Q: What does transition-state theory on rev-vdW-DF2//r2SCAN+rVV10 (no better than guessing on published processes) give for the initial uptake of (cyclopentadienyl)trimethoxohafnium with no inhibitor on bare Cu(111) versus amorphous HfO2 with 6.7 OH per nm² (precursor at 10 Pa) (remark: this method missed its lab check on sticking probabilities; first steps on ideal surfaces, not a film's selectivity; one patch of a glass that a learned potential made; the limits are for a further step that takes 1 s or no time; this approach missed its lab check on selectivity; uptake on HfO2 may be too high)?
A: The log10 uptake-rate ratio, Cu(111) over HfO₂, at 350 °C (lower bound) is -8.5.